First-principles data

crystal & space group & method & remark & directionally averaged hole effective mass (harmonic mean) [m_0] \\
\hline
Ag2AlGaTe4 (silver aluminum gallium telluride) & I-4, #82 & r2SCAN+rVV10 & - & 0.224 \\
LiNCO & R3m, #160 & GGA-PBE & doubtful & 2.226 \\